First-principles data

Calculations on the (100) TaNb$_2$Ru$_5$ surface (Pbam) (5.4-Å-thick slab) with HISS (remark: doubtful: it includes the strain energy of another functional's geometry) yield a surface energy of 3.39 J/m².
Calculations on the (010) Cd$_4$HgSe$_2$Te$_3$ surface (R3m) (9.0-Å-thick slab) with DFT-r2SCAN yield a surface energy of 0.24 J/m².